DFT results

Calculations on a Cu substitutional on Si (Cu_Si) in α-quartz O2Si (charge +1, spin 2, about C2 symmetry, nucleus: O with 1 Si at 1.65 Å and 1 Cu at 1.74 Å, 1.74 Å from the atom with the most spin, mean of 2 alike) with HSE (remark: a lower, rearranged state exists) yield a smallest-magnitude principal value of the ¹⁷O hyperfine tensor of 5.95 MHz, an intermediate-magnitude principal value of the ¹⁷O hyperfine tensor of -9.28 MHz, a ¹⁷O HFC principal value Aii (greatest in magnitude) of -40.0 MHz and a core-polarisation term of the isotropic ¹⁷O HFCC of 16.7 MHz.